GGA-PBEsol predicts that rutile-phase TiO2 containing 1 Sc and 1 Ta in place of Ti atoms per 8 formula units (space group P1, lowest-energy configuration sampled, fully relaxed at zero pressure, a ≤ b in the parent rutile frame) (remark: the same calculation in PBEsol on the r2SCAN+rVV10 structure missed its lab check; functionals give different space groups) has an optical permittivity along a of 6.53, an optical permittivity along b of 6.53 and an optical permittivity along c of 7.61.

GGA-PBEsol predicts that perovskite-phase SrTiO3 ((110) film at -3% biaxial strain, space group Imm2, pseudocubic axes a ≤ b) (remark: the same calculation in PBEsol on the r2SCAN+rVV10 structure missed its lab check) has an optical permittivity along a of 6.25, an optical permittivity along b of 6.25 and an optical permittivity along c of 6.29.

LDA gives perovskite-phase SrTiO3 ((111) film clamped to the lattice of SrIrO3, space group Cc, pseudocubic axes a ≤ b ≤ c) (remark: the same calculation in PBEsol on the r2SCAN+rVV10 structure missed its lab check) an optical permittivity along a of 6.32, an optical permittivity along b of 6.28 and an optical permittivity along c of 6.28.

r²SCAN+rVV10 gives perovskite-phase SrHfO3 (biaxially strained (001) film, ε = -1%, space group P21/m, pseudo-cubic frame with a ≤ b) (remark: not checked against measurements; from finite fields, so perhaps 2-3% low) an optical permittivity along a of 4.07, an optical permittivity along b of 4.04 and an optical permittivity along c of 4.09.

LDA gives Ruddlesden-Popper Sr2TiO4 with 2 Hf for Ti in 4 formula units (lowest arrangement found, stress-free, space group P21/c, the ideal Ruddlesden-Popper cell's axes a ≤ b) (remark: the same calculation in PBEsol on the r2SCAN+rVV10 structure missed its lab check) an optical permittivity along a of 4.56, an optical permittivity along b of 4.56 and an optical permittivity along c of 4.49.

GGA-PBEsol predicts that rutile-phase TiO2 containing 2 Al in place of Ti and 1 vacant O site per 8 formula units (film orientation: (100), in-plane lattice: clamped to RuO2, space group: P1, configuration: lowest in energy found, axes: ideal rutile cell) (remark: the same calculation in PBEsol on the r2SCAN+rVV10 structure missed its lab check; functionals give different space groups) has an optical permittivity along a of 5.64, an optical permittivity along b of 5.63 and an optical permittivity along c of 6.28.

LDA gives perovskite SrTiO3 with 1 La for Sr and 1 Li for Sr in 8 formula units (lowest arrangement found, stress-free, space group Amm2, pseudocubic axes a ≤ b ≤ c) (remark: the same calculation in PBEsol on the r2SCAN+rVV10 structure missed its lab check) an optical permittivity along a of 6.14, an optical permittivity along b of 6.03 and an optical permittivity along c of 6.03.

PBEsol on r²SCAN+rVV10 geometries gives perovskite-phase SrTiO3 with Ba occupying 2 of the Sr sites in 8 formula units (one fully relaxed SQS supercell, Cm symmetry, apc ≤ bpc ≤ cpc) (remark: this method missed its lab check) an optical permittivity along a of 6.31, an optical permittivity along b of 6.15 and an optical permittivity along c of 6.15.

PBEsol on r²SCAN+rVV10 geometries predicts that rock-salt MgO with 5 Be for Mg in 16 formula units (lowest arrangement found, stress-free, space group P1, pseudocubic axes a ≤ b ≤ c) (remark: this method missed its lab check; the rock-salt cell is probably only metastable) has an optical permittivity along a of 3.16, an optical permittivity along b of 3.16 and an optical permittivity along c of 3.15.

PBEsol on r²SCAN+rVV10 geometries predicts that defective SrHfO3 (perovskite, 8 f.u. cell, 1 Hf vacancy + 2 O vacancies) (most favorable arrangement found, cell and ions relaxed, space group P1, referred to pseudo-cubic axes a ≤ b ≤ c) (remark: this method missed its lab check) has an optical permittivity along a of 4.18, an optical permittivity along b of 4.16 and an optical permittivity along c of 4.17.

LDA predicts that anatase TiO2 with 3 Ti replaced by Te in a supercell of 8 formula units (SQS, no configurational averaging, zero stress, space group: P1, axes: ideal anatase cell, a ≤ b) (remark: the same calculation in PBEsol on the r2SCAN+rVV10 structure missed its lab check; the anatase cell is partly reconstructed) has an optical permittivity along a of 6.41, an optical permittivity along b of 6.20 and an optical permittivity along c of 6.47.

GGA-PBEsol predicts that Ruddlesden-Popper Sr3Ti2O7 with 2 La for Sr and 2 Al for Ti in 2 formula units (lowest arrangement found, stress-free, space group P21/m, the ideal Ruddlesden-Popper cell's axes a ≤ b) (remark: the same calculation in PBEsol on the r2SCAN+rVV10 structure missed its lab check; its symmetry isn't settled) has an optical permittivity along a of 4.86, an optical permittivity along b of 4.86 and an optical permittivity along c of 4.68.

LDA predicts that anatase TiO2 ((100) film at +0.5% biaxial strain, space group Imma, the ideal anatase cell's axes) (remark: the same calculation in PBEsol on the r2SCAN+rVV10 structure missed its lab check) has an optical permittivity along a of 6.95, an optical permittivity along b of 6.84 and an optical permittivity along c of 6.29.

LDA predicts that perovskite SrTiO3 with 6 Ca for Sr in 8 formula units (one quasi-random cell, stress-free, space group P42mc, pseudocubic axes a ≤ b ≤ c) (remark: the same calculation in PBEsol on the r2SCAN+rVV10 structure missed its lab check) has an optical permittivity along a of 6.14, an optical permittivity along b of 6.14 and an optical permittivity along c of 5.83.

LDA predicts that a periodic stack of TiO2 and SnO2 (101) layers sharing one rutile lattice (repeated bilayer of 1 and 1 cation planes, free of stress, Pc, expressed in the ideal rutile basis) (remark: the same calculation in PBEsol on the r2SCAN+rVV10 structure missed its lab check) has an optical permittivity along a of 5.52, an optical permittivity along b of 5.64 and an optical permittivity along c of 6.31.

PBEsol on r²SCAN+rVV10 geometries gives perovskite-phase NdAlO3 (space group R-3c, zero stress, pseudocubic axes with a ≤ b ≤ c) (remark: this method missed its lab check; functionals give different space groups) an optical permittivity along a of 4.62, an optical permittivity along b of 4.62 and an optical permittivity along c of 4.62.